GGA-PBEsol run on rhombohedral ordered Sn0.5Ge0.25Si0.25 (R3m, No. 160), -2% uniaxial strain along [0001] (remark: doubtful) finished: mean Fermi speed = 4.519 10⁵ m/s
LDA run on orthorhombic ordered Ge0.3Si0.7 (Imm2, No. 44), at 4 GPa finished: average volume per atom = 19.4 Å³/atom